First-principles data

Compound; System; Method; Remark; Ionic polarisation (point-charge model, formal valences) [μC/cm2]
rutile-structured TiO₂ with Ti-site co-substitution of 1 Nd and 1 Ta per 8-f.u. supercell; most stable configuration found, cell and ions fully relaxed, P1 symmetry, ideal rutile axes (a ≤ b); r2SCAN+rVV10; "not checked against measurements; functionals give different forms of the rutile cell; the cell is polar, so this may be a frozen ferroelectric's response; undoped rutile TiO2 comes out much too soft; includes local shifts around the defects"; 11.5
rutile modification of TiO₂; (110) film strained 50% of the way to the lattice of RhO2, space group Cmm2, the ideal rutile cell's axes a ≤ b; DFT (LDA); "not checked against measurements; functionals disagree on how polar it is; the cell is polar, so this may be a frozen ferroelectric's response; its symmetry isn't settled; undoped rutile TiO2 comes out much too soft"; 1.6
perovskite cell of 4 SrTiO₃ units with co-substitution of 1 Sr by La and 1 Ti by Al; lowest arrangement found, (110) film at -2% biaxial strain, space group Pm, pseudocubic axes a ≤ b; DFT-PBEsol; "not checked against measurements; for one orientation of the dopants; the cell is polar, so this may be a frozen ferroelectric's response; its symmetry isn't settled; omits the quantum motion that keeps real SrTiO3 non-polar; includes local shifts around the defects"; 1.5
rutile-structured TiO₂ with Ti-site co-substitution of 1 La and 1 Ta per 16-f.u. supercell; most stable configuration found, cell and ions fully relaxed, P1 symmetry, ideal rutile axes (a ≤ b); DFT-PBEsol; "not checked against measurements; the rutile cell is partly reconstructed; the rutile cell can't hold a distortion that may lower it; the cell is polar, so this may be a frozen ferroelectric's response; undoped rutile TiO2 comes out much too soft; includes local shifts around the defects"; 21.1
TiO₂ (rutile phase, 8-f.u. supercell, 1 Ti replaced with Hf); (110) film coherently strained to MoO₂, space group Cm, axes of the ideal rutile cell with a ≤ b; DFT-PBEsol; "not checked against measurements; for one orientation of the dopants; the cell is polar, so this may be a frozen ferroelectric's response; undoped rutile TiO2 comes out much too soft; includes local shifts around the defects"; 5.8
a (111) superlattice of perovskite SrTiO3 and CaTiO3; 2 and 2 cation planes in turn, stress-free, space group P1, pseudocubic axes a ≤ b ≤ c; DFT-PBEsol; "not checked against measurements; functionals disagree on whether it's polar; the cell is polar, so this may be a frozen ferroelectric's response; omits the quantum motion that keeps real SrTiO3 non-polar"; 7.4
Ba-substituted perovskite SrTiO₃ (1 Ba on Sr sites per 4 formula units); (001) film at -2% biaxial strain, space group Cmm2, pseudocubic axes a ≤ b; DFT (LDA); "not checked against measurements; for one orientation of the dopants; the cell is polar, so this may be a frozen ferroelectric's response; omits the quantum motion that keeps real SrTiO3 non-polar; includes local shifts around the defects"; 17.3
oxygen-deficient Al-doped rutile TiO₂ (2 Ti-site Al and 1 O vacancy in 16 f.u.); (101) film, biaxial strain ε = -2%, minimum-energy configuration among those sampled, P1, ideal rutile coordinate system; DFT-PBEsol; "not checked against measurements; the rutile cell can't hold a distortion that may lower it; for one orientation of the dopants; the cell is polar, so this may be a frozen ferroelectric's response; undoped rutile TiO2 comes out much too soft; includes local shifts around the defects"; 7.5
perovskite phase of KTaO₃; (001)-oriented film under +2% biaxial strain, Amm2 phase, pseudocubic axes with a ≤ b; r2SCAN+rVV10; "not checked against measurements; the cell is polar, so this may be a frozen ferroelectric's response; the soft mode is very sensitive to the pseudopotentials"; 19.8
lutetium-doped TiO₂ anatase (2 Lu in place of titanium and 1 vacant oxygen site in 16 formula units); lowest-energy configuration found, zero stress, space group P1, axes of the ideal anatase cell with a ≤ b; r2SCAN+rVV10; "not checked against measurements; functionals disagree on whether it's polar; the cell is polar, so this may be a frozen ferroelectric's response; includes local shifts around the defects"; 1.5
Zr-substituted perovskite SrTiO₃ (3 Zr on Ti sites per 8 formula units); single stress-free SQS cell, P1, axes a_pc ≤ b_pc ≤ c_pc; r2SCAN+rVV10; "not checked against measurements; the cell is polar, so this may be a frozen ferroelectric's response; omits the quantum motion that keeps real SrTiO3 non-polar; includes local shifts around the defects"; 13.1
perovskite phase of SrTiO₃; (110) film at +3% biaxial strain, space group Cc, pseudocubic axes a ≤ b; r2SCAN+rVV10; "not checked against measurements; the cell is polar, so this may be a frozen ferroelectric's response; omits the quantum motion that keeps real SrTiO3 non-polar"; 26.3
perovskite BaTiO3; (001) film at +3% biaxial strain, space group Amm2, pseudocubic axes a ≤ b; DFT (LDA); "not checked against measurements; the cell is polar, so this may be a frozen ferroelectric's response"; 29.9
oxygen-deficient Ga-doped rutile TiO₂ (2 Ti-site Ga and 1 O vacancy in 8 f.u.); most stable configuration found, (110)-oriented film coherently strained on MoO₂, P1 symmetry, ideal rutile axes with a ≤ b; DFT-PBEsol; "not checked against measurements; for one orientation of the dopants; the cell is polar, so this may be a frozen ferroelectric's response; undoped rutile TiO2 comes out much too soft; includes local shifts around the defects"; 7.1
rutile modification of TiO₂; (110) film at +2% biaxial strain, space group Ima2, the ideal rutile cell's axes a ≤ b; r2SCAN+rVV10; "not checked against measurements; functionals disagree on how polar it is; the cell is polar, so this may be a frozen ferroelectric's response; undoped rutile TiO2 comes out much too soft"; 2.5
Ti-site co-substituted SrTiO₃ perovskite (1 Al + 1 Nb, 8-f.u. cell); most stable of the arrangements considered, mechanically free, symmetry Pm, pseudocubic a, b, c from shortest to longest; DFT-PBEsol; "not checked against measurements; the cell is polar, so this may be a frozen ferroelectric's response; omits the quantum motion that keeps real SrTiO3 non-polar; includes local shifts around the defects"; 6.0
perovskite cell of 8 CaTiO₃ units with co-substitution of 2 Ca by La and 2 Ti by Al; single stress-free SQS cell, P1, axes a_pc ≤ b_pc ≤ c_pc; DFT (LDA); "not checked against measurements; the perovskite cell's tilts and polarity may come from its cation order; the cell is polar, so this may be a frozen ferroelectric's response; includes local shifts around the defects"; 4.1
anatase TiO2 with 1 Zn for Ti and 2 interstitial H in 8 formula units; lowest arrangement found, stress-free, space group P1, the ideal anatase cell's axes a ≤ b; r2SCAN+rVV10; "not checked against measurements; the cell is polar, so this may be a frozen ferroelectric's response; includes local shifts around the defects"; 2.6
TiO₂ (rutile phase, 8-f.u. supercell, 1 Ti replaced with Si); (110) film coherently strained to IrO₂, space group Cm, axes of the ideal rutile cell with a ≤ b; r2SCAN+rVV10; "not checked against measurements; for one orientation of the dopants; the cell is polar, so this may be a frozen ferroelectric's response; undoped rutile TiO2 comes out much too soft; includes local shifts around the defects"; 47.9
rutile modification of TiO₂; (111)-oriented film, pseudomorphic on RuO₂, C2/m symmetry, axes of the ideal rutile cell with a ≤ b; r2SCAN+rVV10; "not checked against measurements; undoped rutile TiO2 comes out much too soft"; 0.0
rutile modification of TiO₂; (110) film clamped to the lattice of SnO2, space group Ima2, the ideal rutile cell's axes a ≤ b; DFT-PBEsol; "not checked against measurements; the cell is polar, so this may be a frozen ferroelectric's response; undoped rutile TiO2 comes out much too soft"; 60.4
aluminum-doped TiO₂ anatase (2 Al in place of titanium and 1 vacant oxygen site in 8 formula units); lowest arrangement found, (001) film at -2% biaxial strain, space group P-1, the ideal anatase cell's axes a ≤ b; DFT-PBEsol; "not checked against measurements; the anatase cell is partly reconstructed; functionals give different forms of the anatase cell; an anion lies between two sites, so this means little; its symmetry isn't settled; includes local shifts around the defects"; 0.0
perovskite CaTiO3 with 1 Y for Ti and 1 interstitial H in 8 formula units; lowest arrangement found, stress-free, space group P1, pseudocubic axes a ≤ b ≤ c; DFT-PBEsol; "not checked against measurements; the cell is polar, so this may be a frozen ferroelectric's response; includes local shifts around the defects"; 12.9
rutile-based superlattice of TiO₂ and HfO₂ layered parallel to the (101) plane; 1/1 cation-layer stacking, stress-free Pc structure, axes of the ideal rutile cell; DFT-PBEsol; "not checked against measurements; the cell is polar, so this may be a frozen ferroelectric's response; undoped rutile TiO2 comes out much too soft"; 15.9
oxygen-deficient Y-doped rutile TiO₂ (2 Ti-site Y and 1 O vacancy in 8 f.u.); coherent epitaxial (101) film on RuO₂, most stable of the arrangements tested, P1 structure, in the ideal rutile frame; DFT (LDA); "not checked against measurements; the rutile cell is partly reconstructed; the cell is polar, so this may be a frozen ferroelectric's response; undoped rutile TiO2 comes out much too soft; includes local shifts around the defects"; 30.8
rutile TiO2 with 2 Al for Ti and 1 O vacancy in 12 formula units; lowest arrangement found, stress-free, space group Pm, the ideal rutile cell's axes a ≤ b; r2SCAN+rVV10; "not checked against measurements; the cell is polar, so this may be a frozen ferroelectric's response; undoped rutile TiO2 comes out much too soft; includes local shifts around the defects"; 6.1
perovskite SrTiO3 with 1 Bi for Sr and 1 Na for Sr in 4 formula units; lowest arrangement found, stress-free, space group Pm, pseudocubic axes a ≤ b ≤ c; DFT (LDA); "not checked against measurements; the cell is polar, so this may be a frozen ferroelectric's response; omits the quantum motion that keeps real SrTiO3 non-polar; includes local shifts around the defects"; 31.9
oxygen-deficient B-doped rutile TiO₂ (2 Ti-site B and 1 O vacancy in 8 f.u.); most stable configuration found, cell and ions fully relaxed, P1 symmetry, ideal rutile axes (a ≤ b); DFT (LDA); "not checked against measurements; the rutile cell is probably only metastable; the cell is polar, so this may be a frozen ferroelectric's response; undoped rutile TiO2 comes out much too soft; includes local shifts around the defects"; 45.6
rutile modification of TiO₂; (100) film strained 50% of the way to the lattice of WO2, space group Pnnm, the ideal rutile cell's axes; r2SCAN+rVV10; "not checked against measurements; its symmetry isn't settled; undoped rutile TiO2 comes out much too soft"; 0.0
perovskite SrTiO₃ containing 1 Sr vacancy and 2 interstitial H per 8 formula units; most stable of the arrangements considered, mechanically free, symmetry Pm, pseudocubic a, b, c from shortest to longest; r2SCAN+rVV10; "not checked against measurements; the cell is polar, so this may be a frozen ferroelectric's response; omits the quantum motion that keeps real SrTiO3 non-polar; includes local shifts around the defects"; 20.2
Ruddlesden-Popper Sr3Ti2O7 with 2 Ca for Sr in 2 formula units; lowest arrangement found, stress-free, space group Cc, the ideal Ruddlesden-Popper cell's axes a ≤ b; r2SCAN+rVV10; "not checked against measurements; the cell is polar, so this may be a frozen ferroelectric's response; includes local shifts around the defects"; 8.2
oxygen-deficient Mg-doped rutile TiO₂ (1 Ti-site Mg and 1 O vacancy in 8 f.u.); lowest-energy arrangement considered, -2% biaxial epitaxial strain, (110) film, space group Cm, No. 8, ideal rutile axes ordered a ≤ b; DFT-PBEsol; "not checked against measurements; for one orientation of the dopants; the cell is polar, so this may be a frozen ferroelectric's response; undoped rutile TiO2 comes out much too soft; includes local shifts around the defects"; 16.2